baddeleyite-type HfO₂, interstitial Co, charge state -1 by r²SCAN → Q_Hf (Bader, single atom at r = 4.8 Å from the defect centre) 2.64 e